Computed values

Task: estimate the transition-state theory on optB88-vdW//r2SCAN+rVV10 result for the reaction MoCp2H2 → MoH(C5H5)2* + H* (MoCp2H2 = bis(cyclopentadienyl)dihydridomolybdenum) at a full inhibitor layer of (dimethylamino)trimethylsilane (bound by SiMe3(NMe2) → SiC5H14N* + ½ H2; 2.0 per nm²) on Mo (110), bare (A = 1.54 nm², P = 10 Pa) (remark: not checked against measurements; from a constrained structure, not a true saddle; the inhibitors move aside, over an unknown barrier; the top may be a constrained point on the way into the layer; with estimated vibrations).
Answer: log10 of the net rate per site in s⁻¹, ignoring competing reactions (150 °C) -5.2, log10 of the net rate per site in s⁻¹, ignoring competing reactions (250 °C) -4.5 and log10 of the net rate per site in s⁻¹, ignoring competing reactions (350 °C) -3.9

Q: What does transition-state theory on optB88-vdW//r2SCAN+rVV10 give for the reaction RuO2(OH)(μ-O)* + H2 → (RuO2(OH)(μ-O)·H2)* (with its H-H bond parted) on methylated amorphous SiO2 (a model of SiOCH), with 2.8 Si-CH3 and 1.4 OH per nm², carrying the product of C-H* + RuO4 → C-(RuO4·H)* (A = 1.45 nm², P = 10 Pa) (remark: not checked against measurements; a higher saddle may lie on the way; a spin crossing wasn't calculated; one patch of a glass that a learned potential made; the path was followed in a higher electronic state; the slab may have a lower form; with estimated vibrations)?
A: The log10 of the net rate per site in s⁻¹, ignoring competing reactions (150 °C) is -13.9, the log10 of the net rate per site in s⁻¹, ignoring competing reactions (250 °C) is -10.7, the log10 of the net rate per site in s⁻¹, ignoring competing reactions (350 °C) is -8.6 and the log10 of the net rate per site in s⁻¹, ignoring competing reactions (450 °C) is -7.1.

Q: What does transition-state theory on optB88-vdW//r2SCAN+rVV10 give for the reaction N-H* + Ru(tmm)(CO)3 → N-Ru(CO)3(tmm·H)* (Ru(tmm)(CO)3 = tricarbonyl(trimethylenemethane)ruthenium) at a full inhibitor layer of HCOOH (bound by HCOOH + NH2* → CHO2* + NH3; 4.3 per nm²) on amorphous Si3N4 with 4.3 NH2 and 4.3 NH per nm² (1.16 nm² cell, gas at 10 Pa) (remark: not checked against measurements; from a constrained structure, not a true saddle; its edge-sharing tetrahedra may be unusually reactive; one patch of a glass that a learned potential made; the product can fall back, so it assumes a further step that takes 1 s; the slab has a lower form; the true top may be higher; with estimated vibrations)?
A: The log10 of the net rate per site in s⁻¹, ignoring competing reactions (150 °C) is -9.4, the log10 of the net rate per site in s⁻¹, ignoring competing reactions (250 °C) is -10.1 and the log10 of the net rate per site in s⁻¹, ignoring competing reactions (350 °C) is -10.7.

Q: What does transition-state theory on optB88-vdW//r2SCAN+rVV10 give for the reaction HfCp(NMe2)3 → Hf(C5H5)(NMe2)2* + NMe2* (HfCp(NMe2)3 = (cyclopentadienyl)tris(dimethylamido)hafnium) at a full inhibitor layer of diethyl sulfide (bound by Et2S → C4H9S* + ½ H2; 2.7 per nm²) on Cu (111), bare (A = 1.48 nm², P = 10 Pa) (remark: not checked against measurements; the inhibitors move aside, over an unknown barrier; the product can fall back, so it assumes a further step that takes 1 s; with estimated vibrations)?
A: The log10 of the net rate per site in s⁻¹, ignoring competing reactions (150 °C) is -35.7, the log10 of the net rate per site in s⁻¹, ignoring competing reactions (250 °C) is -32.1 and the log10 of the net rate per site in s⁻¹, ignoring competing reactions (350 °C) is -29.7.